{"formula": "Co2BeGe", "sg": "Fm-3m", "xc": "r2SCAN", "shortest Co–Be bond length [Å]": 2.36, "shortest Co–Ge bond length [Å]": 2.36}
{"formula": "DyTmAg2Te4", "sg": "Cmm2", "xc": "r2SCAN+rVV10 shifted to the HSE06 gap", "remark": "4f levels left out", "calculated absorption onset relative to the band gap [eV]": 0.52, "direct absorption edge (α = 10 μm⁻¹) [eV]": 2.54, "α_direct at λ = 589 nm [per μm]": 2.6, "theoretical maximum power conversion efficiency of a 0.5 μm thick solar cell from direct absorption [%]": 19.2}
{"formula": "K2H2Se", "sg": "C2/c", "xc": "r2SCAN", "energy separation ΔE to the next valence band [eV]": 0.00}
{"formula": "C10H16N2O4", "sg": "P21", "xc": "r2SCAN+rVV10", "bulk modulus divided by modulus of rigidity": 3.43, "longitudinal speed of sound [km s⁻¹]": 3.51, "transverse speed of sound [km s⁻¹]": 1.61, "average speed of sound [km s⁻¹]": 1.81, "Θ_D [K]": 262, "κ_ph,min [W/m·K]": 0.88}
{"formula": "ZrNi4In", "sg": "F-43m", "xc": "r2SCAN", "reflectivity (450 nm) [%]": 57, "reflectivity (550 nm) [%]": 54, "reflectivity (633 nm) [%]": 53, "reflectivity (650 nm) [%]": 56}
{"formula": "LiRaAs", "sg": "P63/mmc", "xc": "HSE06", "calculated minimum direct energy gap [eV]": 1.30, "calculated band-gap energy (incl. SOC) [eV]": 1.15, "calculated minimum direct band gap with spin-orbit coupling [eV]": 1.15}
{"formula": "Mg4NiIn", "sg": "C2/c", "xc": "r2SCAN", "E_f [eV atom⁻¹]": -0.12}
{"formula": "YFe2Ga3", "sg": "Cmcm", "xc": "r2SCAN", "unscreened plasma frequency [eV]": 1.84, "Fermi-surface rms average of v_F [×10⁵ m/s]": 2.06, "bulk resistivity × electron mean free path [×10⁻¹⁶ Ω m²]": 33.8, "lowest plasma frequency ω_p [eV]": 1.74, "ω_p,max [eV]": 2.00, "ρ_0λ along the best axis [×10⁻¹⁶ Ω m²]": 29.7}
{"formula": "C28H22Cl2N2", "sg": "P-1", "xc": "r2SCAN+rVV10", "Bader partial charge averaged over C sites [e]": 0.05, "Bader partial charge averaged over H sites [e]": 0.13, "Bader partial charge averaged over N sites [e]": -1.38, "Bader partial charge averaged over Cl sites [e]": -0.77}
{"formula": "C13H18N6O", "sg": "P-1", "xc": "r2SCAN+rVV10", "N 2p orbital occupancy per atom": 3.4, "centroid of the occupied N 2p PDOS (E_VBM = 0) [eV]": -4.07}
{"formula": "Cs2S", "sg": "P63/mmc", "xc": "r2SCAN+rVV10", "m_e* (DOS) [m0]": 0.49, "CB effective density of states at 300 K [per cm³]": 8.7e+18, "CB1–CB2 separation [eV]": 0.46, "effective mass (holes) [m0]": 1.3, "valence band DOS mass [m0]": 2.2, "effective density of states in the valence band at 300 K [per cm³]": 7.9e+19}
{"formula": "Ag8SnSe6", "sg": "Pmn21", "xc": "r2SCAN", "electric field gradient V_zz at Sn [×10²¹ V/m²]": 2.88, "Sn quadrupolar asymmetry parameter η_Q": 0.03}
{"formula": "K2Tl3AgBr6", "sg": "C2/m", "xc": "r2SCAN+rVV10", "K 3p orbital occupancy per atom": 6.0, "centroid of the occupied K 3p PDOS (E_VBM = 0) [eV]": -12.67, "Tl 6s orbital occupancy per atom": 1.9, "centroid of the occupied Tl 6s PDOS (E_VBM = 0) [eV]": -3.89, "Tl 6p orbital occupancy per atom": 0.8, "Ag 4d orbital occupancy per atom": 9.9}
{"formula": "YScAl3Si2", "sg": "Cm", "xc": "r2SCAN", "partial DOS of Y 4d states at E_F per eV and Y atom": 0.45, "partial DOS of Sc 3d states at E_F per eV and Sc atom": 0.53, "partial DOS of Al 3p states at E_F per eV and Al atom": 0.16, "partial DOS of Si 3p states at E_F per eV and Si atom": 0.15}
{"formula": "MgRuIn", "sg": "Cmcm", "xc": "r2SCAN", "colour parameter L*": 75, "CIELAB a*": -2, "CIELAB b* (+ yellow, − blue)": 4, "CIELAB chroma C*": 4}
{"formula": "Zr2PdSb", "sg": "P21/m", "case": "121Sb Mössbauer spectrum", "xc": "r2SCAN", "δ_IS (Sb, rel. to InSb) [mm/s]": 2.13, "Sb quadrupole coupling constant [mm/s]": 1.82, "electric field gradient V_zz at Sb [×10²¹ V/m²]": -4.15, "Sb quadrupolar asymmetry parameter η_Q": 0.66}